Computed values

DFT (r2SCAN) gives BaPd2Al2 (P4/nmm) an avg. imaginary dielectric constant from band-to-band transitions (800–2500 nm) of 41.0, a volume-normalized absorption cross-section of a small spherical particle in water, averaged over λ = 700–1350 nm of 4.0 μm² per μm³ and a volume-normalized absorption cross-section of a small spherical particle in water, averaged over λ = 400–700 nm of 35.8 μm² per μm³.
DFT (r2SCAN) predicts that Sm11Rh4Hg9 (Cmmm) has an avg. imaginary dielectric constant from band-to-band transitions (800–2500 nm) of 40.7, a volume-normalized absorption cross-section of a small spherical particle in water, averaged over λ = 700–1350 nm of 6.4 μm² per μm³ and a volume-normalized absorption cross-section of a small spherical particle in water, averaged over λ = 400–700 nm of 17.8 μm² per μm³.
r²SCAN+rVV10 predicts that InSn4Sb7 (P3m1) has an avg. imaginary dielectric constant from band-to-band transitions (800–2500 nm) of 10.1, a volume-normalized absorption cross-section of a small spherical particle in water, averaged over λ = 700–1350 nm of 2.5 μm² per μm³ and a volume-normalized absorption cross-section of a small spherical particle in water, averaged over λ = 400–700 nm of 9.2 μm² per μm³.
DFT (r2SCAN) gives RuIr3O8 (Immm) an avg. imaginary dielectric constant from band-to-band transitions (800–2500 nm) of 15.5, a volume-normalized absorption cross-section of a small spherical particle in water, averaged over λ = 700–1350 nm of 14.3 μm² per μm³ and a volume-normalized absorption cross-section of a small spherical particle in water, averaged over λ = 400–700 nm of 17.3 μm² per μm³.
DFT (r2SCAN) predicts that VRuRh5Ir (Immm) has an avg. imaginary dielectric constant from band-to-band transitions (800–2500 nm) of 85.4, a volume-normalized absorption cross-section of a small spherical particle in water, averaged over λ = 700–1350 nm of 2.0 μm² per μm³ and a volume-normalized absorption cross-section of a small spherical particle in water, averaged over λ = 400–700 nm of 6.2 μm² per μm³.
DFT (r2SCAN) predicts that Sm2RhAg (Fm-3m) has an avg. imaginary dielectric constant from band-to-band transitions (800–2500 nm) of 19.8, a volume-normalized absorption cross-section of a small spherical particle in water, averaged over λ = 700–1350 nm of 9.2 μm² per μm³ and a volume-normalized absorption cross-section of a small spherical particle in water, averaged over λ = 400–700 nm of 21.0 μm² per μm³.
DFT (r2SCAN) gives Nb2ON2F (C2/m) an avg. imaginary dielectric constant from band-to-band transitions (800–2500 nm) of 3.3, a volume-normalized absorption cross-section of a small spherical particle in water, averaged over λ = 700–1350 nm of 8.2 μm² per μm³ and a volume-normalized absorption cross-section of a small spherical particle in water, averaged over λ = 400–700 nm of 9.1 μm² per μm³.
DFT (r2SCAN) predicts that ZnTh6S4 (Cmcm) has an avg. imaginary dielectric constant from band-to-band transitions (800–2500 nm) of 47.8, a volume-normalized absorption cross-section of a small spherical particle in water, averaged over λ = 700–1350 nm of 4.4 μm² per μm³ and a volume-normalized absorption cross-section of a small spherical particle in water, averaged over λ = 400–700 nm of 31.5 μm² per μm³.
DFT (r2SCAN) predicts that Sr4IrIn (C2/c) has an avg. imaginary dielectric constant from band-to-band transitions (800–2500 nm) of 31.0, a volume-normalized absorption cross-section of a small spherical particle in water, averaged over λ = 700–1350 nm of 7.1 μm² per μm³ and a volume-normalized absorption cross-section of a small spherical particle in water, averaged over λ = 400–700 nm of 31.7 μm² per μm³.
DFT (r2SCAN) predicts that Cu2PtSc3O6 (P-3m1) has an avg. imaginary dielectric constant from band-to-band transitions (800–2500 nm) of 2.3, a volume-normalized absorption cross-section of a small spherical particle in water, averaged over λ = 700–1350 nm of 8.3 μm² per μm³ and a volume-normalized absorption cross-section of a small spherical particle in water, averaged over λ = 400–700 nm of 6.9 μm² per μm³.
DFT (r2SCAN) gives Sr6NiIn2 (P-62m) an avg. imaginary dielectric constant from band-to-band transitions (800–2500 nm) of 31.5, a volume-normalized absorption cross-section of a small spherical particle in water, averaged over λ = 700–1350 nm of 6.8 μm² per μm³ and a volume-normalized absorption cross-section of a small spherical particle in water, averaged over λ = 400–700 nm of 35.0 μm² per μm³.
r²SCAN+rVV10 gives MgAl2 (P4/nmm) an avg. imaginary dielectric constant from band-to-band transitions (800–2500 nm) of 59.9, a volume-normalized absorption cross-section of a small spherical particle in water, averaged over λ = 700–1350 nm of 1.2 μm² per μm³ and a volume-normalized absorption cross-section of a small spherical particle in water, averaged over λ = 400–700 nm of 3.1 μm² per μm³.
DFT (r2SCAN) predicts that B2 ruthenium aluminide has an avg. imaginary dielectric constant from band-to-band transitions (800–2500 nm) of 2.4, a volume-normalized absorption cross-section of a small spherical particle in water, averaged over λ = 700–1350 nm of 1.9 μm² per μm³ and a volume-normalized absorption cross-section of a small spherical particle in water, averaged over λ = 400–700 nm of 28.2 μm² per μm³.
DFT (r2SCAN) gives MgPd5S (P4/mmm) an avg. imaginary dielectric constant from band-to-band transitions (800–2500 nm) of 40.1, a volume-normalized absorption cross-section of a small spherical particle in water, averaged over λ = 700–1350 nm of 2.8 μm² per μm³ and a volume-normalized absorption cross-section of a small spherical particle in water, averaged over λ = 400–700 nm of 17.8 μm² per μm³.
DFT (r2SCAN) gives IrIn2 (Fddd) an avg. imaginary dielectric constant from band-to-band transitions (800–2500 nm) of 28.9, a volume-normalized absorption cross-section of a small spherical particle in water, averaged over λ = 700–1350 nm of 8.1 μm² per μm³ and a volume-normalized absorption cross-section of a small spherical particle in water, averaged over λ = 400–700 nm of 18.4 μm² per μm³.
r²SCAN+rVV10 gives tantalum carbide (TaC) (P63/mmc) an avg. imaginary dielectric constant from band-to-band transitions (800–2500 nm) of 70.4, a volume-normalized absorption cross-section of a small spherical particle in water, averaged over λ = 700–1350 nm of 3.1 μm² per μm³ and a volume-normalized absorption cross-section of a small spherical particle in water, averaged over λ = 400–700 nm of 22.4 μm² per μm³.